bixbyite Al2O3 in Ia-3
functional: GW (G0W0 from r2SCAN)
calculated energy gap: 8.84 eV
observed: Al2O3 (α, R-3c): band gap 8.7 eV (single crystal)

Mg3As2 in I-42d
functional: r2SCAN+rVV10
shear elastic modulus: 32 GPa
Young's modulus E: 80 GPa